## Cl substituting for Si at the coincidence interface of Si-terminated CoSi2(111) with two sheets of graphene, solute coverage of one atom per 1.10 nm², surface unit cells matched 3:7, relative rotation 10.9°, 0.1% and 0.1% strain on graphene
rev-vdW-DF2 results
remark: not checked against measurements; an idealized interface, with no sites tried inside the graphene
ΔE_seg for the lowest-energy segregation site, bulk CoSi2 substitutional reference (negative = attractive): -2.95 eV

## Cl substituting for Si at the coincidence interface of Si-terminated CoSi2(111) with N-terminated wurtzite AlN(000-1), substituting on the most compressed Si site, one solute atom per 1.10 nm², matched at 9:13 surface cells, rotated by 13.9°, AlN strained by 0.7% and 0.7%
r2SCAN meta-GGA results
remark: not checked against measurements; an idealized interface, with no sites tried inside the AlN; may not be fully relaxed
segregation energy relative to a substitutional site in bulk CoSi2 (negative = favorable segregation): -0.18 eV